Q: What does r2SCAN ΔSCF on r2SCAN+rVV10 geometries give for a surface Ga atom (bonded to 3 N, and to O of the adsorbate; 0.1 Å below the adsorbate-free surface's top heavy atom; one of 2 alike) beside reacted H2O2 (split into HO2 (on Ga) and H (on N)) on pristine GaN (10-10) facet (adsorbed at an areal density of 1.01/nm²) (remark: its lab check passed, but had no case like this; other products may be lower)?
A: The core-level Ga 2p3/2 binding-energy shift (relative to the substrate's own line) is 0.39 eV, the initial-state part of the Ga 2p3/2 shift (relative to the substrate's own line) is 0.18 eV and the final-state (screening) part of the Ga 2p3/2 shift (relative to the substrate's own line) is 0.21 eV.